DFT results

formula & system & theory & remark & result \\
\hline
SiI2 adsorbed on Co/Si-terminated CoSi(100) precovered with 7.7 O per nm² & 1.17 nm² cell & RPBE//rev-vdW-DF2 & the same calculation in rev-vdW-DF2 missed its lab check on clean surfaces; the surface itself rearranges; the layer rearranges into a higher form than its reference, and a lower one may exist; the layer has a lower arrangement that the search missed & adsorption energy E$_{ads}$ (negative = bound) -1.44 eV \\
H$_2$S on the siloxane-terminated α-quartz SiO$_2$(0001) surface & non-dissociative adsorption, θ = 0.70 nm⁻² & RPA+rSE@PBEsol//r2SCAN+rVV10 & not checked against measurements & adsorption energy (negative if bound) -0.17 eV \\
SiMe2(NMe2)2 adsorbed on bare AlN(10-10) & non-dissociative adsorption, θ = 1.08 nm⁻² & ωB97M-V//r2SCAN+rVV10 & not checked against measurements; at best metastable, as a reacted form is lower in r2SCAN+rVV10 & adsorption energy (negative if bound) -2.82 eV \\
AlCl3 on the Si(100)-(2×1):F surface, one F on every dimer atom & coverage 0.85 per nm², intact & RPBE-D3//r2SCAN+rVV10 & not checked against measurements; counts from the monomer, though the vapour can be largely dimers; at best metastable, as a reacted form is lower in r2SCAN+rVV10 & adsorption energy (negative if bound) -0.61 eV \\
GeH$_4$ on am-Al$_2$O$_3$ with a surface OH concentration of 7.2×10¹⁴ cm⁻² & non-dissociative adsorption, θ = 0.90 nm⁻² & RPBE-D3//r2SCAN+rVV10 & not checked against measurements; one small patch, and a learned potential made the glass; the surface is metastable, as it has a lower form & adsorption energy (negative if bound) -0.37 eV \\
cyclo[CH(CH2CH3)CH2CH2CH2CH2] adsorbed on Si-terminated CoSi2(111) & - & optB88-vdW//rev-vdW-DF2 & the same calculation in rev-vdW-DF2 missed its lab check & adsorption energy E$_{ads}$ (negative = bound) -0.67 eV; ΔE$_{form}$ (ref. CH$_4$(g) and H$_2$(g)) 3.98 eV \\
MeOH adsorbed on fluorinated anatase TiO2(101), with 5.2 terminal F and 5.2 bridging F per nm² & non-dissociative adsorption, θ = 0.86 nm⁻² & r2SCAN+rVV10 & not checked against measurements & adsorption energy (negative if bound) -0.61 eV \\
Ru(EtCp)2 adsorbed on bare Ru(0001) & non-dissociative adsorption, θ = 0.99 nm⁻² & vdW-DF2 & the same calculation in r2SCAN+rVV10 missed its lab check; at best metastable, as a reacted form is lower in r2SCAN+rVV10 & adsorption energy (negative if bound) -0.74 eV \\
F-precovered Ir(111) (13.6 F per nm²) with adsorbed CH$_3$OH & surface cell area 1.03 nm² & optB88-vdW//rev-vdW-DF2 & the same calculation in rev-vdW-DF2 missed its lab check on clean surfaces & adsorption energy E$_{ads}$ (negative = bound) -2.05 eV; adsorption energy penalty vs. the clean surface (positive = weaker binding) -1.32 eV \\
SiH$_4$ on non-crystalline Si$_3$N$_4$ with surface densities of 4.3 NH$_2$ and 4.3 NH per nm² & non-dissociative adsorption, θ = 0.86 nm⁻² & HSE06-D3//r2SCAN+rVV10 & not checked against measurements; one small patch, and a learned potential made the glass; the surface is metastable, as it has a lower form & adsorption energy (negative if bound) -0.48 eV \\
additional CH$_3$ on Mo(110) already covered with 5.3 CH$_3$/nm² & surface cell area 1.12 nm² & RPBE//rev-vdW-DF2 & the same calculation in rev-vdW-DF2 missed its lab check on clean surfaces & adsorption energy E$_{ads}$ (negative = bound) -1.32 eV; adsorption energy penalty vs. the clean surface (positive = weaker binding) 0.73 eV \\
NH$_2$ adsorbed at the bare (110) facet of NiAl & non-dissociative adsorption, θ = 1.08 nm⁻² & r2SCAN+rVV10 & this method missed its lab check & adsorption energy (negative if bound) -2.96 eV \\
adsorbed CH$_3$CH$_2$CH$_3$ on Co(0001) & - & RPBE//rev-vdW-DF2 & the same calculation in rev-vdW-DF2 missed its lab check & adsorption energy E$_{ads}$ (negative = bound) 0.23 eV; ΔE$_{form}$ (ref. CH$_4$(g) and H$_2$(g)) 1.83 eV \\
SiCl2F2 adsorbed on Si-terminated Mo5Si3(110) & - & r2SCAN+rVV10//rev-vdW-DF2 & the same calculation in rev-vdW-DF2 missed its lab check & adsorption energy E$_{ads}$ (negative = bound) -0.37 eV; E$_{form}$ using HF, SiH$_4$, HCl and H$_2$ gases as references -4.79 eV \\
SiMe3Cl adsorbed on 4H-SiC(0001), with one OH on each top Si atom & coverage 1.02 per nm², intact & RPBE-D3//r2SCAN+rVV10 & not checked against measurements; an idealized termination & adsorption energy (negative if bound) -0.39 eV \\
Si(OEt)4 adsorbed on bare bixbyite Y2O3(111) & non-dissociative adsorption, θ = 0.52 nm⁻² & rev-vdW-DF2//r2SCAN+rVV10 & not checked against measurements & adsorption energy (negative if bound) -2.57 eV \\
MeOH adsorbed on GaN(0001), with NH2 on three in four of the top Ga atoms and NH3 on the rest & non-dissociative adsorption, θ = 0.95 nm⁻² & RPBE-D3//r2SCAN+rVV10 & not checked against measurements; the slab has an unscreened polarization field & adsorption energy (negative if bound) -0.38 eV \\
BuOH adsorbed on bare RuO2(110) & non-dissociative adsorption, θ = 0.85 nm⁻² & r2SCAN+rVV10 & this method missed its lab check; the slab's magnetism is unchecked; the slab's magnetism is probably much exaggerated & adsorption energy (negative if bound) -2.19 eV \\
H2 adsorbed on Rh(111) precovered with 7.9 H per nm² & 1.01 nm² cell & rev-vdW-DF2 & this method missed its lab check on clean surfaces & adsorption energy E$_{ads}$ (negative = bound) -0.39 eV \\
adsorbed CH$_3$CCH on W(110) & - & r2SCAN+rVV10//rev-vdW-DF2 & the same calculation in rev-vdW-DF2 missed its lab check & adsorption energy E$_{ads}$ (negative = bound) -4.91 eV; ΔE$_{form}$ (ref. CH$_4$(g) and H$_2$(g)) 0.40 eV \\
atomic H adsorbed on θ-TaN(0001), with a full layer of NH in the places of the next N & coverage of 1.12 × 10¹⁴ cm⁻² & rev-vdW-DF2 & not checked against measurements; an idealized termination & adsorption energy (negative if bound) -2.40 eV; E$_{ads}$ (vs. ½ H$_2$) 0.03 eV \\
PhSH adsorbed on amorphous HfO2 with 6.7 OH per nm² & non-dissociative adsorption, θ = 0.84 nm⁻² & HSE06-D3//r2SCAN+rVV10 & not checked against measurements; one small patch, and a learned potential made the glass & adsorption energy (negative if bound) -1.26 eV \\
MoOBr$_3$* on the Si-terminated hexagonal MoSi$_2$(10$\bar{1}$1) surface & - & optB88-vdW//rev-vdW-DF2 & the same calculation in rev-vdW-DF2 missed its lab check; the surface itself rearranges; some starts fell apart, so it may be short-lived & adsorption energy E$_{ads}$ (negative = bound) -3.42 eV; formation energy ΔE$_f$ with respect to solid molybdenum and gaseous HBr, H$_2$O and H$_2$ -4.44 eV \\
Al[N(CH$_3$)$_2$]2Br adsorbate on the Al-terminated Al$_3$Ta(110) slab & - & optB88-vdW//rev-vdW-DF2 & the same calculation in rev-vdW-DF2 missed its lab check & adsorption energy E$_{ads}$ (negative = bound) -3.17 eV; formation energy relative to Al(s), HBr(g), CH$_4$(g), NH$_3$(g) and H$_2$(g) -1.29 eV \\